Relaxed structures from a DFT study of these cases:
- an O vacancy with added H and F near the interface of monoclinic HfO2(001) on amorphous SiO2
- an O vacancy near the interface of monoclinic HfO2(001) on amorphous SiO2

They can include metastable forms and reference structures, such as a clean host or a free molecule. Learned potentials proposed many of the starting structures, and made any amorphous part.

A periodic cell (FHHf50O177Si39, charge +2), relaxed in r2SCAN:
268
Lattice="11.4649 0 0 0.1224 11.5557 0 0 0 26.6217" pbc="T T T"
O 10.486 1.848 0.108
O 0.517 4.089 0.058
O 2.894 8.649 0.101
O 7.945 8.846 0.104
O 3.443 11.333 0.085
O 1.185 6.74 0.233
O 6.164 4.163 0.299
O 2.789 2.308 0.512
O 9.646 5.325 0.523
O 0.602 9.323 0.518
O 7.46 0.275 0.617
Hf 5.691 11.415 0.643
O 5.481 7.016 0.76
Hf 3.568 6.792 0.95
Hf 10.008 9.032 0.966
Hf 0.784 2.253 1.208
Hf 7.769 4.515 1.231
Hf 9.133 0.801 1.39
Hf 4.729 3.201 1.356
Hf 2.416 10.117 1.538
Hf 0.135 5.596 1.574
Hf 6.839 8.014 1.665
O 1.195 0.329 1.776
O 8.322 2.713 1.819
O 3.625 4.913 1.763
O 5.862 9.751 1.887
O 10.648 7.376 2.017
O 5.487 1.479 2.363
O 10.145 10.715 2.413
O 0.926 3.795 2.543
O 7.765 6.192 2.466
O 3.304 8.379 2.579
O 10.828 1.773 2.747
O 8.627 8.696 2.731
O 6.313 4.056 2.823
O 1.682 6.294 2.834
O 3.862 10.993 2.781
O 3.554 2.874 3.229
O 10.327 5.132 3.235
O 8.147 0.578 3.281
O 1.257 9.757 3.279
O 5.905 7.61 3.498
Hf 0.232 0.025 3.641
Hf 7.162 2.321 3.662
Hf 2.643 4.642 3.678
Hf 9.514 6.994 3.701
Hf 4.854 9.377 3.729
Hf 3.994 1.08 4.007
Hf 10.88 3.378 4.139
Hf 1.788 7.956 4.114
Hf 8.697 10.333 4.083
Hf 6.34 5.72 4.152
O 1.955 0.823 4.411
O 8.875 3.047 4.531
O 4.34 5.432 4.478
O 6.681 10.055 4.464
O 11.245 7.573 4.588
O 5.884 1.344 5.039
O 1.324 3.665 5.101
O 8.236 5.957 5.122
O 10.569 10.575 5.059
O 3.667 8.274 5.167
O 4.391 10.749 5.348
O 11.168 1.498 5.352
O 6.619 3.817 5.386
O 2.081 6.111 5.424
O 8.972 8.42 5.395
O 3.619 2.078 5.911
O 1.389 9.004 5.929
O 8.306 11.362 5.926
O 10.52 4.438 5.959
O 5.982 6.641 6.058
Hf 1.619 1.775 6.262
Hf 8.507 4.096 6.326
Hf 3.955 6.411 6.348
Hf 10.881 8.66 6.334
Hf 6.311 11.003 6.263
Hf 9.929 0.451 6.7
Hf 5.346 2.785 6.687
Hf 3.131 9.688 6.723
Hf 0.791 5.11 6.757
Hf 7.724 7.386 6.772
O 2.148 11.472 7.037
O 4.384 4.572 7.121
O 6.765 9.181 7.124
O 9.05 2.3 7.192
O 11.359 6.912 7.282
O 6.258 1.095 7.664
O 1.666 3.411 7.708
O 10.908 10.32 7.652
O 8.606 5.709 7.77
O 4.033 8.002 7.786
O 4.815 10.568 7.924
O 0.127 1.328 7.971
O 7.053 3.67 7.986
O 2.468 5.98 8.041
O 9.377 8.234 8.084
O 8.841 0.113 8.542
O 4.318 2.475 8.544
O 2.026 9.332 8.527
O 11.163 4.758 8.636
O 6.69 7.092 8.691
Hf 7.947 1.919 8.9
Hf 3.368 4.268 8.918
Hf 5.709 8.864 8.923
Hf 1.109 11.136 8.852
Hf 10.275 6.577 9.083
Hf 4.781 0.631 9.232
Hf 0.153 2.945 9.329
Hf 7.159 5.258 9.385
Hf 2.527 7.586 9.432
Hf 9.393 9.872 9.365
O 2.754 0.313 9.635
O 5.142 4.969 9.814
O 7.406 9.585 9.788
O 9.675 2.363 9.998
O 0.56 7.172 10.012
O 11.249 10.228 10.215
O 6.626 0.884 10.27
O 2.052 3.199 10.265
O 9.013 5.417 10.372
O 4.44 7.824 10.43
O 7.374 3.364 10.525
O 5.128 10.277 10.527
O 0.528 1.083 10.562
O 2.872 5.632 10.609
O 9.75 8.002 10.845
O 4.367 1.649 11.042
O 2.147 8.919 11.138
O 11.28 3.898 11.249
O 8.984 10.976 11.204
Hf 2.419 1.416 11.34
O 6.775 6.197 11.521
Hf 9.226 3.736 11.593
Hf 4.785 5.935 11.588
Hf 7.041 10.525 11.636
Hf 10.569 0.222 11.719
Hf 6.178 2.267 11.796
Hf 0.186 8.316 11.774
Hf 3.903 9.39 11.893
Hf 1.547 4.67 11.986
F 2.852 11.166 12.256
O 5.058 3.95 12.415
Hf 8.409 7.122 12.46
O 7.474 8.847 12.47
O 1.545 6.871 12.551
O 11.349 10.181 12.696
O 2.551 2.949 12.797
O 7.209 0.73 12.896
O 9.666 1.699 12.918
O 7.66 3.142 13.044
O 4.062 7.667 12.999
O 9.431 5.077 13.063
O 5.287 10.661 13.056
O 0.63 0.708 13.334
O 3.338 5.32 13.252
O 10.568 7.223 13.289
O 4.848 1.798 13.536
Si 3.992 3.317 13.52
O 0.512 4.842 13.641
Si 2.782 6.815 13.606
Si 8.229 1.762 13.702
H 0.617 1.471 13.931
Si 10.65 5.682 13.982
O 1.615 9.441 14.112
Si 4.922 0.251 14.198
Si 0.544 10.763 14.24
O 8.027 6.893 14.388
O 3.606 11.553 14.826
O 10.542 10.511 14.941
O 3.833 3.55 15.066
O 2.414 7.199 15.121
O 8.08 1.71 15.307
O 5.976 0.276 15.401
O 10.489 5.436 15.566
Si 1.8 8.644 15.554
O 1.234 11.466 15.625
Si 8.116 7.361 15.927
O 9.122 8.625 16.027
Si 2.734 11.151 16.128
O 0.331 8.581 16.189
Si 10.436 9.504 16.213
Si 6.766 1.391 16.276
O 6.649 7.76 16.425
O 2.827 9.545 16.409
O 5.875 2.738 16.495
Si 4.486 3.596 16.541
O 4.66 5.167 16.838
O 8.645 6.277 17.03
Si 10.117 5.623 17.147
O 3.143 0.375 17.409
O 3.365 2.989 17.521
O 4.431 7.718 17.647
O 10.373 10.337 17.569
O 7.122 0.744 17.7
O 11.262 6.582 17.779
Si 5.951 8.292 17.774
O 6.24 9.875 17.807
Si 4.016 6.175 17.946
O 2.412 6.046 17.997
O 10.084 4.351 18.18
Si 2.925 1.677 18.349
Si 6.977 11.017 18.694
O 1.374 1.714 18.764
Si 1.038 6.349 18.8
Si 10.042 10.55 19.13
O 6.513 7.688 19.178
O 4.734 5.728 19.324
O 8.426 10.604 19.299
O 10.657 0.349 19.584
O 3.918 1.593 19.595
Si 10.689 4.271 19.723
O 0.625 5.093 19.728
O 1.265 7.676 19.666
O 5.926 11.306 19.879
Si 0.325 1.423 19.975
O 10.689 9.34 19.991
Si 5.994 6.435 20.06
O 10.977 2.781 20.229
O 7.23 5.429 20.273
Si 0.68 8.88 20.545
O 1.778 10.085 20.483
Si 4.78 0.732 20.648
O 9.689 4.906 20.822
O 1.184 0.951 21.279
O 5.764 1.735 21.427
Si 8.231 5.014 21.477
O 5.415 6.846 21.523
Si 2.197 11.181 21.621
O 3.796 11.5 21.56
O 5.168 4.205 21.994
O 7.696 3.582 22.078
O 0.527 8.433 22.095
Si 6.196 2.993 22.319
Si 4.998 5.706 22.592
O 8.228 6.179 22.634
O 3.51 5.835 23.14
O 1.742 10.549 23.064
Si 0.752 9.292 23.441
O 6.036 2.439 23.846
O 5.976 5.824 23.88
Si 7.376 6.593 23.964
O 10.795 9.793 24.002
O 7.113 8.16 24.243
O 10.129 0.694 24.328
O 11.19 2.999 24.418
O 1.72 4.619 24.386
O 8.287 10.409 24.499
O 3.519 1.43 24.577
Si 3.215 5.153 24.581
O 1.344 8.352 24.613
O 10.739 5.534 24.756
Si 9.812 10.763 24.81
Si 4.81 2.417 24.873
O 4.161 3.883 24.959
Si 0.322 4.358 25.062
Si 11.076 1.621 25.2
O 8.16 6.026 25.276
Si 7.277 9.402 25.277
O 1.118 1.1 25.68
O 3.443 6.199 25.737
O 5.947 10.192 25.71
Si 9.691 6.231 25.761
Si 2.755 1.104 25.968
O 10.147 7.738 26.016
Si 1.393 8.214 26.207
O 5.227 1.822 26.35
O 9.971 10.782 26.436

A periodic cell (FHHf50O177Si39, charge +2), relaxed in r2SCAN:
268
Lattice="11.4649 0 0 0.1224 11.5557 0 0 0 26.6217" pbc="T T T"
O 10.514 1.845 0.106
O 0.532 4.086 0.053
O 2.932 8.641 0.101
O 7.976 8.832 0.078
O 3.476 11.338 0.07
O 1.206 6.744 0.23
O 6.233 4.155 0.288
O 2.836 2.318 0.49
O 9.671 5.344 0.478
O 0.641 9.334 0.516
O 7.501 0.283 0.588
Hf 5.738 11.418 0.613
O 5.503 7.03 0.755
Hf 3.594 6.793 0.981
Hf 10.044 9.032 0.957
Hf 0.823 2.257 1.196
Hf 7.829 4.516 1.233
Hf 4.783 3.196 1.32
Hf 9.171 0.796 1.382
Hf 2.465 10.125 1.533
Hf 0.17 5.599 1.558
Hf 6.874 8.02 1.648
O 1.248 0.339 1.768
O 8.38 2.715 1.819
O 3.7 4.908 1.769
O 5.913 9.768 1.877
O 10.691 7.382 2.005
O 5.534 1.487 2.327
O 7.807 6.206 2.448
O 10.194 10.718 2.409
O 0.974 3.805 2.528
O 3.354 8.398 2.58
O 10.876 1.775 2.732
O 8.671 8.704 2.72
O 6.372 4.06 2.822
O 1.75 6.305 2.801
O 3.91 11.005 2.773
O 3.602 2.874 3.206
O 10.35 5.132 3.191
O 8.181 0.577 3.26
O 1.306 9.771 3.271
O 5.947 7.623 3.483
Hf 0.287 0.037 3.634
Hf 7.223 2.332 3.653
Hf 2.709 4.649 3.658
Hf 9.566 7.008 3.692
Hf 4.913 9.399 3.723
Hf 4.051 1.095 3.992
Hf 10.932 3.39 4.113
Hf 6.395 5.737 4.137
Hf 1.845 7.97 4.106
Hf 8.754 10.343 4.077
O 2.014 0.833 4.405
O 8.93 3.037 4.532
O 4.399 5.437 4.473
O 6.739 10.065 4.466
O 11.3 7.588 4.576
O 5.94 1.367 5.026
O 1.378 3.683 5.078
O 8.286 5.981 5.1
O 10.628 10.595 5.054
O 3.724 8.304 5.158
O 11.229 1.522 5.339
O 4.454 10.776 5.343
O 6.688 3.844 5.393
O 2.147 6.14 5.391
O 9.035 8.444 5.392
O 3.683 2.113 5.898
O 10.567 4.502 5.871
O 1.451 9.029 5.922
O 8.369 11.405 5.904
O 6.036 6.683 6.033
Hf 1.683 1.791 6.247
Hf 8.577 4.121 6.315
Hf 4.014 6.45 6.328
Hf 10.944 8.689 6.331
Hf 6.377 11.034 6.256
Hf 9.992 0.476 6.695
Hf 5.41 2.816 6.68
Hf 0.842 5.13 6.7
Hf 3.186 9.729 6.721
Hf 7.777 7.412 6.759
O 2.206 11.504 7.035
O 4.466 4.616 7.116
O 6.844 9.219 7.121
O 9.156 2.351 7.214
O 11.447 6.944 7.259
O 6.346 1.139 7.661
O 1.738 3.451 7.683
O 8.652 5.742 7.735
O 10.975 10.352 7.65
O 4.088 8.039 7.772
O 4.899 10.611 7.917
O 0.198 1.365 7.956
O 7.133 3.688 8.004
O 2.525 6.017 8.021
O 9.458 8.244 8.1
O 8.893 0.143 8.515
O 4.389 2.519 8.539
O 11.137 4.738 8.453
O 2.101 9.383 8.54
O 6.73 7.12 8.665
Hf 8.042 1.961 8.913
Hf 3.452 4.324 8.899
Hf 5.773 8.899 8.907
Hf 1.169 11.187 8.884
Hf 10.367 6.574 9.052
Hf 4.894 0.685 9.227
Hf 0.257 3.005 9.271
Hf 7.242 5.298 9.374
Hf 2.584 7.622 9.413
Hf 9.458 9.903 9.37
O 2.877 0.357 9.599
O 5.222 5.001 9.818
O 7.461 9.588 9.794
O 0.602 7.25 10.006
O 9.803 2.31 10.062
O 2.115 3.251 10.226
O 11.278 10.304 10.22
O 6.734 0.965 10.284
O 9.066 5.525 10.332
O 4.485 7.89 10.414
O 0.662 1.097 10.538
O 5.19 10.339 10.528
O 7.511 3.455 10.576
O 2.948 5.681 10.583
O 11.368 4.376 10.93
O 9.801 8.112 10.913
O 4.513 1.686 11.055
O 2.169 8.959 11.143
O 8.965 11.097 11.136
Hf 2.549 1.488 11.27
O 6.844 6.299 11.518
Hf 9.434 3.821 11.56
Hf 4.876 5.995 11.559
Hf 7.06 10.546 11.626
Hf 10.476 0.46 11.673
Hf 0.248 8.364 11.775
Hf 6.344 2.306 11.857
Hf 1.584 4.718 11.936
Hf 3.921 9.472 11.869
F 2.711 11.228 12.238
O 10.915 2.424 12.46
O 5.258 4.029 12.458
O 1.611 6.851 12.53
Hf 8.468 7.205 12.484
O 7.497 8.915 12.518
O 11.386 10.419 12.638
O 2.678 3.024 12.72
O 8.181 2.729 12.929
O 7.072 0.608 12.998
O 4.087 7.743 12.976
O 9.397 5.132 13.078
O 5.134 10.697 13.1
O 3.466 5.349 13.22
O 10.607 7.234 13.28
H 10.889 2.415 13.424
O 4.963 1.925 13.546
Si 4.078 3.446 13.498
O 9.66 0.609 13.607
O 0.504 4.836 13.581
Si 2.86 6.827 13.573
Si 8.287 1.362 13.86
Si 10.667 5.695 13.968
O 1.196 9.071 14.064
Si 4.831 0.37 14.171
Si 0.137 10.364 14.235
O 8.079 6.994 14.432
O 3.29 0.365 14.635
O 3.831 3.62 15.05
O 10.314 9.886 15.037
O 2.516 7.152 15.115
O 0.954 11.488 15.053
O 7.87 1.661 15.391
O 5.715 0.289 15.507
Si 1.758 8.524 15.525
O 10.543 5.449 15.56
Si 2.435 11.309 15.745
Si 8.048 7.152 16.031
O 2.733 9.72 15.993
Si 6.573 1.384 16.359
O 0.456 8.412 16.449
O 6.588 7.626 16.489
Si 10.439 9.14 16.478
O 5.737 2.755 16.61
Si 4.361 3.623 16.571
O 9.15 8.225 16.564
O 4.524 5.184 16.919
O 8.456 5.833 16.914
O 2.482 0.489 17.128
Si 10.015 5.435 17.116
O 3.197 2.998 17.491
O 4.284 7.766 17.579
O 10.46 10.226 17.644
Si 5.831 8.282 17.75
O 6.961 0.735 17.773
O 6.16 9.858 17.755
O 2.22 6.109 17.933
Si 3.831 6.236 17.947
O 10.99 6.497 17.878
O 10.111 4.131 18.103
Si 2.693 1.652 18.224
Si 6.899 10.958 18.7
Si 0.859 6.321 18.799
O 1.259 1.847 18.902
O 3.845 1.221 19.244
O 6.331 7.739 19.195
O 8.376 10.548 19.228
Si 9.994 10.525 19.168
O 4.479 5.866 19.381
O 10.566 0.359 19.576
Si 10.606 4.197 19.691
O 0.544 5.024 19.717
O 1.087 7.648 19.662
O 5.916 11.185 19.962
Si 0.204 1.43 20.059
Si 5.809 6.489 20.072
O 10.588 9.363 20.124
O 7.028 5.447 20.195
O 10.832 2.763 20.37
Si 4.678 0.665 20.508
O 1.703 10.048 20.485
O 9.521 4.934 20.629
Si 0.594 8.854 20.587
O 5.532 1.859 21.169
O 1.056 0.896 21.337
Si 8.089 5.013 21.342
O 3.704 11.532 21.502
O 5.334 6.904 21.565
Si 2.126 11.154 21.615
O 7.573 3.561 21.913
O 5.073 4.265 21.991
O 0.516 8.38 22.13
Si 6.065 2.997 22.17
O 8.15 6.157 22.518
Si 4.954 5.752 22.631
O 1.748 10.508 23.067
O 3.481 5.887 23.212
Si 0.761 9.257 23.46
O 5.961 2.341 23.665
O 5.975 5.846 23.885
Si 7.391 6.594 23.898
O 10.811 9.771 24.018
O 7.153 8.164 24.196
O 10.163 0.681 24.319
O 11.162 3.007 24.42
O 1.773 4.501 24.401
O 3.511 1.42 24.547
O 8.311 10.415 24.491
Si 3.237 5.111 24.614
O 1.377 8.331 24.622
O 10.829 5.567 24.736
Si 4.828 2.377 24.798
Si 9.836 10.758 24.809
O 4.242 3.868 24.918
Si 0.348 4.344 25.055
Si 11.091 1.622 25.197
O 8.238 6.028 25.164
Si 7.307 9.39 25.251
O 1.14 1.12 25.679
Si 9.74 6.247 25.714
O 5.976 10.177 25.692
O 3.445 6.12 25.802
Si 2.779 1.108 25.955
O 10.185 7.752 25.999
Si 1.426 8.216 26.215
O 5.28 1.81 26.277
O 9.999 10.783 26.434

A periodic cell (FHHf50O177Si39, charge +2), relaxed in r2SCAN:
268
Lattice="11.4649 0 0 0.1224 11.5557 0 0 0 26.6217" pbc="T T T"
O 0.519 4.083 0.025
O 10.475 1.839 0.078
O 2.871 8.644 0.066
O 7.924 8.853 0.098
O 3.43 11.322 0.078
O 1.167 6.735 0.189
O 6.112 4.164 0.284
O 2.764 2.296 0.492
O 9.631 5.294 0.523
O 0.577 9.311 0.484
O 7.434 0.258 0.604
Hf 5.662 11.406 0.647
O 5.458 7.011 0.722
Hf 3.547 6.781 0.898
Hf 9.984 9.019 0.942
Hf 0.764 2.236 1.188
Hf 7.731 4.497 1.204
Hf 9.109 0.79 1.367
Hf 4.693 3.191 1.356
Hf 0.117 5.585 1.549
Hf 2.388 10.096 1.52
Hf 6.81 7.998 1.648
O 3.587 4.909 1.742
O 1.175 0.315 1.764
O 8.28 2.692 1.789
O 5.829 9.731 1.875
O 10.62 7.359 1.99
O 5.45 1.454 2.356
O 7.732 6.167 2.443
O 10.112 10.695 2.384
O 0.892 3.774 2.522
O 3.269 8.351 2.55
O 10.796 1.75 2.721
O 8.598 8.671 2.707
O 6.274 4.029 2.804
O 1.641 6.271 2.824
O 3.829 10.963 2.777
O 3.505 2.845 3.21
O 10.309 5.115 3.218
O 8.12 0.557 3.265
O 1.221 9.728 3.251
O 5.866 7.575 3.475
Hf 7.118 2.29 3.647
Hf 0.315 11.552 3.62
Hf 2.598 4.617 3.666
Hf 9.478 6.965 3.674
Hf 4.815 9.344 3.72
Hf 3.954 1.054 4
Hf 10.838 3.353 4.117
Hf 6.299 5.688 4.135
Hf 1.755 7.932 4.095
Hf 8.65 10.304 4.061
O 1.918 0.767 4.416
O 6.636 10.025 4.446
O 8.832 3.036 4.49
O 4.302 5.378 4.473
O 11.21 7.55 4.558
O 5.842 1.304 5.027
O 10.525 10.542 5.033
O 1.284 3.627 5.091
O 8.196 5.92 5.1
O 3.628 8.234 5.149
O 11.128 1.463 5.324
O 6.57 3.77 5.373
O 2.042 6.07 5.416
O 8.926 8.377 5.363
O 4.354 10.709 5.354
O 3.573 2.058 5.889
O 10.473 4.383 5.948
O 1.348 8.986 5.907
O 8.26 11.3 5.912
O 5.939 6.587 6.041
Hf 1.575 1.732 6.254
Hf 8.457 4.052 6.305
Hf 3.916 6.345 6.344
Hf 10.836 8.611 6.305
Hf 6.266 10.958 6.265
Hf 9.887 0.413 6.669
Hf 5.298 2.735 6.686
Hf 7.683 7.337 6.749
Hf 3.093 9.639 6.718
Hf 0.746 5.056 6.75
O 8.954 2.234 7.119
O 6.687 9.113 7.095
O 2.158 11.454 7.076
O 4.348 4.522 7.156
O 11.303 6.854 7.235
O 10.868 10.274 7.632
O 6.186 1.044 7.655
O 1.629 3.357 7.717
O 8.549 5.654 7.759
O 3.986 7.944 7.764
O 0.084 1.282 7.937
O 6.994 3.621 7.981
O 2.421 5.912 8.042
O 9.332 8.184 8.021
O 4.762 10.506 7.961
O 8.806 0.075 8.501
O 4.226 2.392 8.539
O 1.976 9.27 8.504
O 11.126 4.704 8.62
O 6.625 7.02 8.684
Hf 1.071 11.096 8.849
Hf 7.894 1.866 8.864
Hf 3.294 4.184 8.945
Hf 5.657 8.795 8.909
Hf 10.201 6.503 9.043
Hf 4.685 0.581 9.274
Hf 0.116 2.884 9.337
Hf 9.396 9.828 9.294
Hf 7.083 5.189 9.396
Hf 2.442 7.515 9.393
O 7.394 9.529 9.694
O 2.699 0.143 9.772
O 9.61 2.433 9.862
O 5.073 4.858 9.868
O 0.498 7.106 9.928
O 6.567 0.818 10.244
O 11.247 10.107 10.189
O 2.007 3.084 10.32
O 8.929 5.359 10.384
O 4.356 7.743 10.408
O 0.436 0.986 10.516
O 7.3 3.28 10.523
O 2.796 5.549 10.634
O 5.143 10.21 10.588
O 9.64 7.909 10.749
O 4.295 1.589 11.09
O 2.069 8.9 11.126
O 8.978 10.944 11.095
O 11.238 3.85 11.256
Hf 2.27 1.28 11.457
O 6.678 6.12 11.543
Hf 7.102 10.466 11.506
Hf 9.191 3.636 11.57
Hf 4.695 5.829 11.631
Hf 11.521 8.221 11.719
Hf 6.131 2.181 11.779
Hf 3.815 9.277 11.816
Hf 10.752 11.512 11.813
Hf 1.514 4.585 12.048
Hf 8.367 7.042 12.389
O 7.406 8.783 12.415
F 3.235 11.157 12.415
O 4.998 3.816 12.51
O 1.47 6.878 12.563
O 10.996 9.824 12.706
O 9.648 1.578 12.809
O 7.172 0.62 12.879
O 2.518 2.877 12.856
O 0.843 0.571 13.043
O 7.622 3.019 13.024
O 4.016 7.677 13.028
O 9.311 4.954 13.078
O 10.46 7.073 13.172
O 3.267 5.36 13.292
O 5.483 10.376 13.327
O 4.734 1.537 13.613
Si 8.252 1.651 13.643
Si 3.97 3.082 13.565
Si 2.698 6.851 13.616
O 0.437 4.795 13.66
H 5.997 9.677 13.78
Si 10.54 5.589 13.954
O 1.657 9.82 14.235
Si 5.002 0.111 14.402
O 8.07 6.971 14.36
Si 0.875 11.281 14.429
O 10.813 11.065 14.973
O 3.883 3.458 15.081
O 2.294 7.403 15.081
O 3.904 11.031 15.165
O 8.215 1.654 15.265
O 6.146 0.277 15.478
O 10.358 5.402 15.547
Si 1.589 8.801 15.528
O 8.936 9.192 15.484
O 1.516 0.438 15.685
Si 8.237 7.73 15.765
O 11.487 8.669 15.861
Si 10.339 9.833 15.948
Si 6.934 1.44 16.29
O 6.047 2.8 16.413
O 6.768 7.93 16.382
Si 2.842 11.144 16.381
Si 4.633 3.618 16.501
O 4.773 5.208 16.707
O 2.365 9.617 16.709
O 9.066 6.999 16.971
Si 10.26 5.909 17.088
O 10.244 10.393 17.438
O 0.188 6.603 17.533
O 3.374 0.351 17.617
O 3.598 3 17.555
O 4.584 7.755 17.626
O 7.228 0.842 17.75
Si 6.093 8.366 17.779
Si 4.223 6.187 17.894
O 6.337 9.955 17.852
O 2.646 6.011 18.089
O 10.002 4.762 18.237
Si 3.096 1.745 18.426
O 1.519 1.804 18.717
Si 7.053 11.111 18.74
Si 1.232 6.397 18.752
Si 10.097 10.621 19.028
O 5.03 5.677 19.194
O 6.671 7.73 19.164
O 10.776 0.409 19.404
O 8.502 10.704 19.351
O 1.386 7.752 19.598
O 4.009 1.754 19.733
Si 10.718 4.43 19.698
O 0.673 5.213 19.698
O 10.793 9.401 19.835
Si 0.39 1.52 19.855
O 5.96 11.386 19.89
O 11 2.874 19.986
Si 6.168 6.455 20.033
O 7.416 5.491 20.318
O 1.839 10.17 20.439
Si 0.76 8.949 20.46
Si 4.843 0.794 20.723
O 9.824 4.919 20.955
O 1.188 1.039 21.204
O 5.881 1.707 21.539
O 5.458 6.83 21.451
O 3.686 0.014 21.582
Si 8.346 5.045 21.566
Si 2.199 11.27 21.591
O 5.237 4.195 21.947
O 0.549 8.506 22.009
O 7.769 3.62 22.147
Si 6.271 3.019 22.373
Si 5.026 5.698 22.528
O 8.293 6.208 22.716
O 1.697 10.629 23.018
O 3.529 5.812 23.06
Si 0.736 9.339 23.383
O 5.976 5.824 23.836
O 6.066 2.515 23.91
O 10.76 9.796 23.939
Si 7.364 6.598 24
O 10.115 0.693 24.303
O 1.676 4.707 24.329
O 7.083 8.161 24.258
O 11.229 2.978 24.385
Si 3.196 5.175 24.519
O 8.26 10.412 24.48
O 3.527 1.422 24.566
O 1.326 8.398 24.563
O 10.667 5.487 24.739
Si 9.791 10.76 24.777
Si 4.796 2.437 24.882
O 4.099 3.883 24.923
Si 0.308 4.358 25.033
Si 11.077 1.607 25.175
O 8.099 6.017 25.337
Si 7.254 9.415 25.276
O 1.111 1.068 25.657
O 3.44 6.228 25.667
O 5.919 10.199 25.7
Si 9.655 6.203 25.766
Si 2.747 1.09 25.95
O 10.117 7.713 25.994
Si 1.371 8.215 26.16
O 5.198 1.827 26.357
O 9.956 10.768 26.402
